Relaxed structures from a DFT study of W on Si's site at the Si core of the basal 30° Shockley partial in SiC (P63mc)

They can include metastable forms and reference structures, such as a clean host or a free molecule. Learned potentials proposed many of the starting structures, and made any amorphous part.

The defect in the dipole's cell (C448Si447W, net moment 2 μB), relaxed in r2SCAN:
896
Lattice="19.1785 -20.1684 -0.681 18.2296 20.1684 0.7312 0 0 12.3107" pbc="T T T"
Si 11.869 0.265 0.046
Si 20.815 -2.199 0.133
C 15.395 -0.33 0.087
C 17.271 -17.956 0.191
Si 20.836 -17.332 0.194
C 20.887 -15.442 0.248
C 20.895 -5.353 0.242
Si 19.103 -4.728 0.229
C 19.05 -2.833 0.159
C 24.43 -2.799 0.186
Si 15.491 -2.219 0.193
Si 26.209 -2.144 0.2
C 15.553 -15.432 0.287
Si 19.113 -14.808 0.26
C 19.141 -12.912 0.291
C 24.501 -12.927 0.313
Si 15.584 -12.287 0.326
Si 20.925 -12.29 0.291
C 15.592 -10.402 0.326
C 20.931 -10.398 0.302
Si 17.368 -9.771 0.302
Si 22.713 -9.764 0.323
C 17.361 -7.878 0.284
C 22.704 -7.862 0.316
Si 15.582 -7.26 0.299
Si 20.917 -7.244 0.283
C 15.561 -5.375 0.272
Si 13.781 -4.755 0.312
Si 24.469 -4.698 0.278
C 13.741 -2.862 0.276
Si 10.249 -2.318 0.337
C 13.805 -12.901 0.366
C 10.256 -10.388 0.428
C 26.287 -10.405 0.383
Si 12.036 -9.773 0.377
Si 28.07 -9.77 0.449
C 12.032 -7.891 0.357
Si 10.252 -7.284 0.418
Si 26.28 -7.219 0.391
C 10.249 -5.412 0.421
C 26.273 -5.312 0.358
C 28.065 -7.857 0.475
Si 8.478 -4.784 0.495
Si 29.886 -4.681 0.542
C 8.486 -2.906 0.535
C 31.664 -5.339 0.594
C 29.916 -2.742 0.6
Si 4.998 -2.221 0.649
Si 8.667 0.248 0.591
C 3.22 -2.844 0.664
Si 31.769 -2.187 0.682
C 5.074 -0.327 0.747
C 31.954 -0.313 0.82
Si 3.326 0.313 0.776
Si 35.423 0.322 0.834
W 29.96 0.208 0.919
C 3.426 2.203 0.872
Si 7.05 2.787 0.937
C 8.848 2.115 0.988
Si 33.74 2.848 0.962
C 7.09 4.685 0.995
Si 5.303 5.338 0.963
Si 7.111 7.859 1.039
C 30.204 2.297 1.052
Si 28.482 2.983 1.149
Si 10.698 5.296 1.121
Si 32.017 5.376 1.073
C 10.69 7.211 1.123
C 28.48 4.84 1.168
Si 26.705 5.429 1.243
C 26.704 7.304 1.234
Si 12.472 7.852 1.205
Si 28.486 7.907 1.174
C 12.464 9.753 1.214
Si 24.926 10.401 1.228
C 24.928 12.282 1.223
Si 12.467 12.928 1.246
C 24.992 2.259 1.318
C 12.497 4.683 1.258
C 23.179 4.756 1.323
Si 16.077 5.35 1.327
Si 21.402 5.374 1.343
C 16.052 7.246 1.283
C 21.382 7.266 1.31
Si 17.827 7.876 1.304
Si 23.152 7.899 1.285
C 17.817 9.765 1.292
C 23.148 9.778 1.266
Si 14.247 10.391 1.26
Si 19.596 10.4 1.292
C 14.249 12.294 1.28
C 19.602 12.293 1.299
Si 17.826 12.916 1.307
Si 23.158 12.909 1.269
C 17.851 14.806 1.337
C 23.173 14.792 1.3
Si 16.079 15.44 1.336
Si 21.409 15.431 1.336
Si 25.054 0.361 1.441
C 14.341 2.19 1.422
C 19.705 2.216 1.429
Si 12.524 2.786 1.353
Si 17.917 2.837 1.427
Si 23.218 2.869 1.373
C 17.865 4.726 1.359
C 16.13 17.336 1.397
Si 17.922 17.965 1.415
C 23.332 -0.297 1.525
Si 19.805 0.321 1.535
C 18.005 19.86 1.493
C 18.058 -0.321 1.575
Si 14.452 0.299 1.6
C 19.932 -17.958 1.719
Si 18.168 -17.328 1.738
C 16.393 -2.846 1.732
C 21.726 -2.823 1.695
Si 18.149 -2.21 1.686
Si 23.496 -2.182 1.689
C 12.663 -0.351 1.694
C 18.216 -15.438 1.793
Si 16.447 -14.803 1.825
Si 21.792 -14.815 1.796
C 21.818 -12.916 1.828
Si 18.251 -12.289 1.835
Si 23.606 -12.295 1.85
C 18.259 -10.401 1.84
Si 20.038 -9.768 1.838
C 14.694 -7.879 1.847
C 20.029 -7.871 1.824
Si 18.247 -7.252 1.816
C 18.224 -5.364 1.78
C 23.578 -5.335 1.819
Si 16.44 -4.738 1.793
Si 21.779 -4.718 1.775
C 27.185 -2.742 1.818
Si 12.828 -2.234 1.807
C 16.471 -12.911 1.856
Si 12.924 -12.273 1.916
C 12.927 -10.395 1.908
C 23.608 -10.398 1.868
Si 14.702 -9.77 1.868
Si 25.392 -9.763 1.913
C 25.385 -7.852 1.919
Si 12.912 -7.265 1.884
Si 23.595 -7.232 1.86
C 12.893 -5.378 1.867
Si 11.113 -4.757 1.944
Si 27.179 -4.668 1.903
Si 9.363 -9.773 1.976
C 9.361 -7.897 1.963
Si 7.588 -7.275 2.022
Si 28.964 -7.224 2.03
C 7.597 -5.4 2.045
C 28.973 -5.313 2.049
C 11.067 -2.831 1.951
Si 5.838 -4.75 2.104
Si 7.665 -2.259 2.116
Si 32.58 -4.723 2.159
C 5.876 -2.856 2.162
C 32.631 -2.828 2.227
Si 2.348 -2.208 2.214
Si 29.008 -2.2 2.196
C 7.827 -0.367 2.195
Si 34.431 -2.198 2.264
C 2.421 -0.313 2.292
Si 0.669 0.32 2.314
Si 6.026 0.287 2.276
C 34.527 -0.303 2.368
Si 32.767 0.341 2.401
Si 27.63 0.551 2.41
C 6.126 2.175 2.443
Si 4.344 2.82 2.428
C 32.848 2.227 2.501
C 4.394 4.713 2.486
Si 9.781 2.727 2.619
Si 31.096 2.876 2.58
C 9.791 4.645 2.624
C 31.128 4.764 2.626
Si 8.001 5.309 2.558
C 8.008 7.221 2.583
C 29.145 -0.385 2.692
C 27.609 2.371 2.707
Si 29.369 5.423 2.697
C 29.376 7.3 2.706
Si 9.792 7.848 2.651
C 9.786 9.754 2.678
Si 11.568 10.392 2.744
Si 25.844 2.924 2.828
C 25.824 4.796 2.8
Si 13.395 5.329 2.799
Si 24.051 5.4 2.847
C 13.375 7.23 2.759
C 18.72 7.255 2.85
C 24.041 7.284 2.822
Si 15.154 7.866 2.809
Si 20.493 7.885 2.846
Si 25.816 7.907 2.779
C 15.143 9.759 2.805
C 20.485 9.771 2.829
C 25.814 9.78 2.76
Si 16.925 10.394 2.828
Si 22.261 10.403 2.81
C 11.568 12.3 2.77
C 16.931 12.291 2.841
C 22.267 12.291 2.811
Si 15.152 12.915 2.829
Si 20.494 12.915 2.838
C 11.607 2.135 2.896
C 22.354 2.231 2.932
C 15.191 4.713 2.867
C 20.526 4.737 2.894
Si 18.744 5.361 2.89
C 15.177 14.807 2.859
C 20.516 14.802 2.869
Si 18.748 15.436 2.886
C 18.795 17.33 2.943
C 26.028 -0.244 2.973
Si 22.441 0.336 3.048
C 17.038 2.206 2.976
Si 15.239 2.824 2.95
Si 20.575 2.849 2.954
C 15.403 -0.334 3.132
C 20.696 -0.311 3.094
Si 17.149 0.311 3.089
C 19.048 -2.834 3.239
Si 20.812 -2.199 3.214
C 17.273 -17.954 3.269
Si 20.837 -17.333 3.27
C 20.889 -15.442 3.326
Si 19.114 -14.808 3.337
C 15.562 -5.375 3.346
C 20.893 -5.354 3.321
Si 19.102 -4.729 3.308
C 13.742 -2.866 3.333
C 24.44 -2.788 3.263
Si 15.491 -2.222 3.258
Si 26.225 -2.119 3.28
Si 11.792 0.255 3.295
C 15.555 -15.43 3.365
C 13.808 -12.897 3.446
C 19.141 -12.913 3.368
C 24.499 -12.924 3.39
Si 15.586 -12.285 3.403
Si 20.925 -12.29 3.368
C 15.593 -10.401 3.4
C 20.931 -10.398 3.379
Si 17.369 -9.771 3.379
Si 22.712 -9.765 3.4
C 12.032 -7.891 3.434
C 17.361 -7.878 3.36
C 22.703 -7.863 3.394
Si 15.582 -7.26 3.376
Si 20.916 -7.245 3.362
C 26.277 -5.306 3.435
Si 13.782 -4.757 3.384
Si 24.474 -4.692 3.356
C 10.256 -10.387 3.507
C 26.287 -10.405 3.461
Si 12.036 -9.773 3.453
Si 28.07 -9.77 3.526
Si 10.252 -7.286 3.486
Si 26.282 -7.216 3.468
C 10.247 -5.415 3.492
C 28.065 -7.857 3.551
Si 8.476 -4.79 3.584
Si 29.9 -4.716 3.632
C 8.474 -2.917 3.646
Si 10.229 -2.316 3.597
C 31.676 -5.361 3.673
C 3.22 -2.844 3.736
C 29.948 -2.833 3.708
Si 4.999 -2.221 3.718
Si 31.749 -2.191 3.773
C 5.083 -0.326 3.791
Si 3.33 0.312 3.833
Si 8.594 0.262 3.84
C 31.858 -0.293 3.932
Si 35.429 0.323 3.914
C 3.429 2.202 3.947
Si 7.036 2.802 4.022
Si 33.743 2.85 4.041
Si 5.3 5.343 4.042
Si 30.105 0.358 4.076
C 8.812 2.138 4.085
C 30.204 2.245 4.124
C 7.082 4.695 4.074
Si 7.111 7.859 4.117
C 10.218 -0.506 4.159
Si 28.472 2.93 4.234
C 28.485 4.804 4.247
Si 10.7 5.296 4.196
Si 32.021 5.383 4.152
C 10.69 7.211 4.199
C 12.503 4.688 4.329
Si 26.711 5.417 4.321
C 26.708 7.297 4.311
Si 12.473 7.851 4.282
Si 28.486 7.909 4.252
C 12.464 9.752 4.292
C 23.149 9.778 4.344
Si 14.249 10.388 4.338
Si 24.926 10.402 4.306
C 24.928 12.283 4.3
Si 12.474 12.917 4.324
Si 23.158 12.91 4.345
C 24.995 2.263 4.393
Si 12.537 2.796 4.425
Si 23.222 2.867 4.449
C 17.864 4.725 4.437
C 23.18 4.755 4.401
Si 16.075 5.348 4.405
Si 21.403 5.374 4.421
C 16.051 7.245 4.361
C 21.383 7.266 4.387
Si 17.827 7.876 4.382
Si 23.153 7.898 4.363
C 17.817 9.765 4.369
Si 19.596 10.399 4.37
C 14.254 12.288 4.358
C 19.603 12.292 4.377
Si 17.827 12.915 4.385
C 17.852 14.804 4.415
C 23.174 14.793 4.373
Si 16.081 15.438 4.414
Si 21.409 15.432 4.411
Si 25.107 0.372 4.498
C 14.357 2.191 4.494
C 19.703 2.216 4.508
Si 17.915 2.835 4.506
C 16.134 17.333 4.474
Si 17.924 17.964 4.493
C 23.359 -0.288 4.588
Si 19.795 0.32 4.616
C 18.008 19.859 4.573
C 18.04 -0.32 4.656
Si 14.537 0.298 4.663
C 19.936 -17.959 4.796
Si 18.17 -17.328 4.816
C 16.382 -2.842 4.811
C 21.73 -2.82 4.77
Si 18.141 -2.209 4.764
Si 23.501 -2.174 4.763
C 12.848 -0.366 4.751
C 18.217 -15.438 4.871
Si 16.448 -14.803 4.903
Si 21.79 -14.811 4.875
C 16.471 -12.909 4.934
C 21.817 -12.914 4.906
Si 18.252 -12.288 4.913
Si 23.605 -12.295 4.928
C 18.259 -10.4 4.918
C 23.609 -10.398 4.946
Si 14.707 -9.775 4.945
Si 20.037 -9.768 4.916
C 14.705 -7.892 4.925
C 20.028 -7.872 4.902
Si 18.245 -7.252 4.894
Si 23.595 -7.232 4.936
C 12.927 -5.418 4.945
C 18.221 -5.363 4.858
C 23.579 -5.336 4.893
Si 16.435 -4.737 4.871
Si 21.781 -4.717 4.852
C 27.198 -2.731 4.893
Si 12.873 -2.261 4.881
Si 12.924 -12.271 4.993
C 12.928 -10.394 4.986
Si 25.392 -9.763 4.99
C 9.364 -7.889 5.041
C 25.386 -7.851 4.996
Si 12.929 -7.285 4.961
Si 11.153 -4.837 5.018
Si 27.188 -4.661 4.979
C 11.167 -3.008 5.02
Si 9.365 -9.769 5.054
Si 7.587 -7.277 5.101
Si 28.963 -7.232 5.111
C 7.589 -5.404 5.125
C 28.97 -5.332 5.129
Si 5.828 -4.755 5.183
Si 32.585 -4.727 5.234
C 5.843 -2.869 5.242
Si 7.602 -2.251 5.198
Si 29.028 -2.149 5.225
C 32.64 -2.83 5.3
Si 2.355 -2.208 5.292
Si 34.437 -2.201 5.34
C 7.615 -0.357 5.295
C 2.441 -0.313 5.368
C 34.533 -0.306 5.437
Si 0.679 0.318 5.391
Si 5.929 0.303 5.367
Si 32.782 0.332 5.468
C 6.101 2.188 5.524
Si 4.334 2.832 5.508
C 29.171 -0.267 5.563
C 32.852 2.223 5.574
Si 31.1 2.871 5.65
C 4.388 4.721 5.564
Si 8.002 5.309 5.635
Si 9.8 2.74 5.686
C 9.797 4.652 5.701
C 31.129 4.757 5.696
C 8.008 7.22 5.661
Si 9.792 7.847 5.729
C 27.591 2.371 5.783
Si 29.372 5.422 5.766
C 13.374 7.228 5.838
C 29.377 7.299 5.779
C 9.786 9.753 5.755
C 25.815 9.78 5.837
Si 11.569 10.389 5.822
C 11.568 12.296 5.848
C 10.245 -0.515 5.899
Si 25.838 2.928 5.904
C 15.189 4.713 5.948
C 25.822 4.798 5.88
Si 13.393 5.325 5.88
Si 24.051 5.401 5.924
C 18.721 7.255 5.927
C 24.041 7.285 5.899
Si 15.153 7.864 5.888
Si 20.493 7.885 5.924
Si 25.817 7.905 5.855
C 15.143 9.757 5.883
C 20.485 9.771 5.907
Si 16.925 10.393 5.906
Si 22.262 10.403 5.887
C 16.932 12.29 5.919
C 22.268 12.292 5.888
Si 15.153 12.913 5.906
Si 20.495 12.916 5.916
C 15.18 14.805 5.937
C 20.518 14.803 5.946
C 25.948 -0.287 6.043
C 11.638 2.154 5.955
C 22.359 2.23 6.01
Si 15.235 2.823 6.031
Si 20.578 2.847 6.031
C 20.528 4.736 5.972
Si 18.746 5.361 5.967
Si 18.75 15.437 5.964
C 18.799 17.331 6.021
Si 22.456 0.336 6.116
C 17.035 2.206 6.058
C 15.395 -0.33 6.243
C 20.707 -0.311 6.167
Si 11.869 0.265 6.202
Si 17.145 0.312 6.187
Si 27.591 0.552 6.154
C 17.273 -17.956 6.346
Si 20.837 -17.332 6.349
C 19.05 -2.833 6.314
C 24.429 -2.801 6.339
Si 15.491 -2.218 6.349
Si 20.814 -2.199 6.289
Si 26.207 -2.139 6.349
C 15.554 -15.432 6.442
C 20.888 -15.441 6.404
Si 19.114 -14.808 6.415
C 19.141 -12.912 6.446
Si 20.925 -12.29 6.446
C 17.361 -7.878 6.44
Si 20.917 -7.244 6.438
C 15.561 -5.374 6.427
C 20.894 -5.354 6.397
Si 19.103 -4.728 6.384
Si 24.471 -4.698 6.432
C 13.741 -2.862 6.431
C 13.806 -12.9 6.522
C 24.501 -12.928 6.468
Si 15.585 -12.286 6.482
C 15.592 -10.402 6.481
C 20.931 -10.398 6.457
C 26.286 -10.407 6.538
Si 12.036 -9.772 6.532
Si 17.369 -9.771 6.458
Si 22.713 -9.764 6.478
C 12.032 -7.891 6.512
C 22.704 -7.863 6.471
Si 15.581 -7.26 6.454
Si 26.282 -7.215 6.545
C 26.278 -5.303 6.51
Si 13.781 -4.755 6.467
Si 10.249 -2.318 6.492
C 10.256 -10.389 6.584
Si 28.069 -9.773 6.604
C 28.063 -7.862 6.63
Si 10.252 -7.284 6.573
C 10.249 -5.412 6.577
C 31.674 -5.355 6.749
Si 8.478 -4.784 6.651
Si 29.895 -4.707 6.695
C 8.486 -2.906 6.69
Si 8.667 0.248 6.746
C 3.22 -2.845 6.819
C 29.944 -2.812 6.752
Si 4.998 -2.221 6.804
Si 31.757 -2.195 6.841
C 5.075 -0.327 6.902
Si 3.327 0.313 6.931
C 31.892 -0.299 6.987
Si 35.426 0.322 6.989
C 3.427 2.203 7.027
Si 30.158 0.345 7.066
C 8.848 2.114 7.144
Si 7.05 2.787 7.092
Si 33.743 2.848 7.117
Si 5.303 5.337 7.119
C 30.208 2.245 7.187
C 7.09 4.684 7.15
Si 32.019 5.378 7.229
Si 7.111 7.858 7.194
Si 28.483 2.97 7.302
C 28.492 4.827 7.322
Si 10.698 5.296 7.277
C 10.689 7.21 7.278
Si 28.488 7.906 7.33
C 12.497 4.683 7.413
Si 26.711 5.42 7.398
C 16.052 7.245 7.438
C 26.708 7.298 7.389
Si 12.472 7.851 7.36
Si 23.154 7.897 7.441
C 12.464 9.751 7.37
C 17.818 9.765 7.447
C 23.149 9.777 7.422
Si 14.248 10.388 7.416
Si 19.596 10.399 7.447
Si 24.926 10.4 7.384
C 14.253 12.288 7.435
C 24.928 12.281 7.379
Si 12.472 12.919 7.401
Si 23.158 12.909 7.425
C 25 2.251 7.474
Si 12.524 2.786 7.509
Si 23.224 2.864 7.529
C 17.865 4.726 7.514
C 23.182 4.752 7.479
Si 16.077 5.349 7.483
Si 21.404 5.373 7.499
C 21.384 7.265 7.465
Si 17.828 7.876 7.459
C 19.603 12.292 7.454
Si 17.827 12.915 7.462
C 17.853 14.804 7.493
C 23.173 14.792 7.455
Si 16.082 15.437 7.492
Si 21.41 15.431 7.491
Si 25.077 0.35 7.595
C 14.341 2.19 7.578
C 19.706 2.216 7.585
Si 17.918 2.837 7.583
C 16.134 17.333 7.552
Si 17.924 17.964 7.57
C 18.007 19.859 7.648
C 18.06 -0.321 7.731
C 23.344 -0.298 7.683
Si 19.808 0.321 7.692
C 21.727 -2.823 7.849
Si 18.149 -2.21 7.842
Si 23.498 -2.183 7.843
C 12.663 -0.351 7.849
Si 14.452 0.299 7.756
C 19.933 -17.958 7.874
Si 18.169 -17.327 7.893
C 18.217 -15.437 7.948
C 18.224 -5.364 7.936
Si 16.44 -4.738 7.948
Si 21.779 -4.719 7.929
C 16.393 -2.845 7.888
Si 16.448 -14.803 7.98
Si 21.793 -14.815 7.952
C 16.472 -12.911 8.011
C 21.818 -12.916 7.983
Si 18.252 -12.289 7.99
Si 23.606 -12.295 8.005
C 18.259 -10.401 7.995
C 23.608 -10.398 8.023
Si 14.702 -9.77 8.023
Si 20.038 -9.768 7.993
C 14.694 -7.879 8.003
C 20.029 -7.871 7.979
Si 12.912 -7.265 8.039
Si 18.247 -7.252 7.972
Si 23.595 -7.233 8.014
C 12.893 -5.378 8.023
C 23.578 -5.337 7.972
C 27.205 -2.725 7.966
Si 12.828 -2.234 7.963
Si 12.924 -12.273 8.071
C 12.927 -10.395 8.063
Si 9.364 -9.774 8.131
Si 25.392 -9.763 8.067
C 9.361 -7.898 8.118
C 25.385 -7.853 8.072
Si 11.113 -4.757 8.099
Si 27.189 -4.661 8.055
C 11.067 -2.831 8.106
Si 7.589 -7.275 8.178
Si 28.963 -7.231 8.185
C 7.597 -5.4 8.2
C 28.972 -5.328 8.2
Si 5.838 -4.75 8.26
Si 32.581 -4.726 8.311
C 5.876 -2.856 8.318
Si 7.665 -2.259 8.272
Si 29.054 -2.164 8.28
C 7.827 -0.367 8.35
C 32.634 -2.829 8.378
Si 2.349 -2.208 8.369
Si 34.434 -2.202 8.418
C 2.423 -0.314 8.446
Si 6.026 0.287 8.431
C 34.529 -0.306 8.516
Si 0.672 0.32 8.468
Si 27.641 0.544 8.511
C 29.285 -0.299 8.57
Si 32.773 0.329 8.551
C 6.126 2.175 8.599
Si 4.344 2.82 8.584
C 4.395 4.713 8.642
C 32.85 2.22 8.651
Si 31.098 2.865 8.727
Si 8.001 5.308 8.714
C 8.007 7.22 8.739
Si 9.781 2.727 8.774
C 9.791 4.645 8.78
C 31.128 4.753 8.773
Si 9.792 7.848 8.807
C 9.786 9.753 8.834
C 27.624 2.365 8.866
Si 29.372 5.42 8.853
C 13.375 7.23 8.915
C 29.377 7.297 8.861
Si 25.818 7.904 8.934
C 25.815 9.778 8.915
Si 11.569 10.389 8.899
C 11.568 12.296 8.925
Si 25.855 2.917 8.983
C 15.191 4.713 9.023
C 20.527 4.736 9.049
C 25.829 4.79 8.956
Si 13.395 5.329 8.954
Si 18.745 5.361 9.045
Si 24.055 5.397 9.002
C 18.721 7.255 9.005
C 24.043 7.282 8.977
Si 15.154 7.865 8.965
Si 20.493 7.885 9.001
C 15.144 9.758 8.961
C 20.485 9.77 8.985
Si 16.925 10.394 8.983
Si 22.261 10.403 8.965
C 16.931 12.29 8.996
C 22.267 12.291 8.966
Si 15.152 12.914 8.984
Si 20.495 12.915 8.994
C 15.178 14.806 9.015
C 20.516 14.801 9.024
Si 18.749 15.436 9.041
C 11.607 2.135 9.051
C 17.037 2.206 9.131
C 22.357 2.229 9.088
Si 15.239 2.824 9.105
Si 20.577 2.847 9.109
C 18.796 17.33 9.098
C 26.057 -0.253 9.153
Si 17.149 0.311 9.244
Si 22.45 0.335 9.204
C 15.403 -0.334 9.287
C 20.702 -0.311 9.25
C 17.274 -17.954 9.422
Si 20.837 -17.333 9.425
C 19.049 -2.833 9.395
C 24.441 -2.791 9.413
Si 15.491 -2.222 9.414
Si 20.814 -2.199 9.369
Si 26.228 -2.128 9.43
C 15.554 -15.431 9.518
C 20.888 -15.442 9.481
Si 19.114 -14.808 9.492
C 19.141 -12.913 9.524
C 24.499 -12.924 9.546
Si 20.925 -12.29 9.524
C 20.931 -10.398 9.535
Si 17.369 -9.771 9.535
C 17.361 -7.878 9.516
C 22.704 -7.864 9.549
Si 15.582 -7.26 9.532
Si 20.917 -7.245 9.517
C 15.562 -5.375 9.502
C 20.894 -5.354 9.476
Si 13.782 -4.757 9.54
Si 19.103 -4.728 9.463
Si 24.475 -4.694 9.507
C 13.742 -2.866 9.488
Si 11.792 0.255 9.45
C 13.807 -12.9 9.598
Si 15.585 -12.286 9.557
C 15.592 -10.402 9.556
C 26.287 -10.405 9.616
Si 12.036 -9.773 9.608
Si 22.713 -9.765 9.556
C 12.032 -7.891 9.59
Si 10.252 -7.286 9.641
Si 26.282 -7.219 9.62
C 10.247 -5.415 9.647
C 26.276 -5.311 9.583
C 10.256 -10.388 9.662
Si 28.07 -9.77 9.683
C 28.065 -7.857 9.708
Si 8.476 -4.79 9.74
C 31.671 -5.357 9.826
Si 29.892 -4.713 9.768
C 8.474 -2.917 9.801
C 29.935 -2.827 9.823
Si 10.229 -2.316 9.753
C 3.22 -2.844 9.891
Si 4.999 -2.221 9.874
Si 31.746 -2.191 9.922
C 5.083 -0.327 9.946
Si 3.33 0.312 9.988
Si 8.594 0.262 9.996
C 31.868 -0.297 10.076
Si 30.111 0.349 10.104
Si 35.434 0.323 10.064
C 3.429 2.202 10.102
C 8.812 2.138 10.24
Si 7.036 2.802 10.177
Si 33.743 2.849 10.194
C 7.082 4.695 10.23
Si 5.299 5.342 10.197
C 10.218 -0.506 10.315
C 30.209 2.237 10.268
Si 32.019 5.378 10.306
Si 7.111 7.859 10.272
Si 28.48 2.93 10.388
C 28.488 4.805 10.403
Si 10.7 5.296 10.351
C 10.69 7.211 10.354
Si 12.473 7.851 10.438
Si 28.487 7.908 10.408
C 12.464 9.752 10.448
C 24.999 2.262 10.548
C 12.503 4.688 10.484
Si 26.713 5.416 10.477
C 16.051 7.245 10.516
C 21.383 7.265 10.542
C 26.709 7.296 10.466
Si 17.827 7.876 10.537
Si 23.153 7.898 10.517
C 17.817 9.765 10.525
C 23.149 9.777 10.498
Si 14.248 10.388 10.493
Si 19.596 10.399 10.525
Si 24.926 10.401 10.46
C 14.253 12.289 10.513
C 19.603 12.292 10.532
C 24.928 12.283 10.455
Si 12.472 12.919 10.478
Si 17.827 12.915 10.54
Si 23.158 12.91 10.5
C 23.174 14.793 10.528
C 14.357 2.191 10.65
Si 12.537 2.796 10.58
Si 23.224 2.866 10.604
C 17.864 4.725 10.592
C 23.181 4.754 10.556
Si 16.075 5.348 10.561
Si 21.404 5.374 10.575
C 17.852 14.804 10.571
Si 16.081 15.438 10.569
Si 21.41 15.432 10.566
C 16.134 17.332 10.629
Si 17.924 17.964 10.647
C 23.37 -0.29 10.748
Si 25.12 0.372 10.663
C 19.703 2.215 10.663
Si 17.915 2.835 10.661
C 18.011 19.859 10.725
C 18.04 -0.32 10.811
Si 14.537 0.297 10.818
Si 19.796 0.32 10.77
C 21.733 -2.82 10.925
Si 18.142 -2.209 10.92
Si 23.505 -2.176 10.916
C 12.847 -0.366 10.906
C 19.935 -17.96 10.952
Si 18.169 -17.329 10.971
C 18.216 -15.439 11.027
Si 21.789 -14.811 11.03
Si 18.245 -7.252 11.049
C 18.221 -5.363 11.014
C 23.58 -5.336 11.048
Si 16.435 -4.737 11.026
Si 21.782 -4.717 11.007
C 16.382 -2.842 10.966
C 27.165 -2.764 11.043
Si 12.873 -2.261 11.036
Si 16.446 -14.804 11.058
C 16.47 -12.91 11.089
C 21.817 -12.914 11.061
Si 12.924 -12.272 11.148
Si 18.251 -12.289 11.068
Si 23.605 -12.295 11.083
C 12.928 -10.394 11.141
C 18.259 -10.401 11.073
C 23.609 -10.398 11.102
Si 14.707 -9.776 11.101
Si 20.037 -9.768 11.071
Si 25.392 -9.763 11.145
C 14.705 -7.892 11.08
C 20.028 -7.872 11.057
Si 12.929 -7.285 11.117
Si 23.596 -7.232 11.091
C 12.927 -5.418 11.1
Si 27.172 -4.676 11.133
Si 9.365 -9.769 11.209
C 9.364 -7.889 11.196
C 25.386 -7.852 11.15
Si 11.153 -4.837 11.173
C 11.167 -3.008 11.175
Si 7.587 -7.277 11.257
Si 28.963 -7.225 11.267
C 7.589 -5.404 11.28
C 28.968 -5.316 11.282
Si 5.828 -4.755 11.338
Si 28.975 -2.184 11.307
Si 32.581 -4.725 11.386
C 5.843 -2.869 11.397
C 32.635 -2.832 11.448
Si 7.602 -2.251 11.354
Si 2.355 -2.208 11.447
C 29.031 -0.329 11.437
Si 34.435 -2.198 11.492
C 7.615 -0.357 11.45
C 2.44 -0.313 11.524
Si 0.677 0.318 11.547
Si 5.929 0.303 11.523
C 34.543 -0.304 11.582
Si 32.791 0.337 11.612
C 6.101 2.188 11.679
C 32.854 2.224 11.727
Si 4.334 2.832 11.664
C 4.388 4.721 11.72
Si 9.8 2.74 11.842
Si 31.098 2.859 11.807
C 31.128 4.756 11.848
Si 8.002 5.309 11.79
C 8.008 7.221 11.817
C 27.59 2.384 11.938
C 9.797 4.652 11.857
Si 29.372 5.422 11.923
C 29.377 7.3 11.935
Si 9.793 7.848 11.885
C 9.786 9.754 11.911
C 25.819 4.803 12.035
Si 13.393 5.325 12.035
C 13.374 7.228 11.994
Si 15.153 7.865 12.043
Si 25.816 7.907 12.01
C 15.142 9.759 12.039
C 25.815 9.782 11.991
Si 11.568 10.392 11.977
Si 22.262 10.404 12.042
C 11.567 12.3 12.003
C 22.268 12.293 12.044
C 10.244 -0.515 12.054
C 11.638 2.154 12.111
Si 25.835 2.935 12.058
C 15.189 4.713 12.103
C 20.527 4.736 12.126
Si 18.745 5.361 12.122
Si 24.049 5.403 12.079
C 18.721 7.255 12.082
C 24.04 7.287 12.054
Si 20.493 7.885 12.079
C 20.485 9.771 12.062
Si 16.925 10.394 12.061
C 16.93 12.291 12.074
Si 15.152 12.915 12.062
Si 20.495 12.916 12.071
C 15.177 14.806 12.092
C 20.517 14.803 12.102
Si 18.75 15.437 12.119
C 25.963 -0.275 12.234
Si 27.614 0.559 12.225
C 17.035 2.206 12.213
C 22.358 2.23 12.163
Si 15.235 2.823 12.186
Si 20.577 2.848 12.185
C 18.798 17.332 12.177
C 20.704 -0.311 12.32
Si 17.145 0.312 12.342
Si 22.453 0.336 12.269
